DFT results

| Formula | System | Theory | net number of unpaired spins at a separation of 0.3 Å | net number of unpaired spins at a separation of 0.35 Å | net number of unpaired spins at a separation of 0.4 Å | net number of unpaired spins at a separation of 0.5 Å | net number of unpaired spins at a separation of 0.7 Å | net number of unpaired spins at a separation of 0.8 Å |
|---|---|---|---|---|---|---|---|---|
| an isolated pair of neutral Mo and Pd atoms | lowest electronic state found, spin-unrestricted | scalar-relativistic r2SCAN | 0.00 | 2 | 0.00 | 6 | 4 | 4 |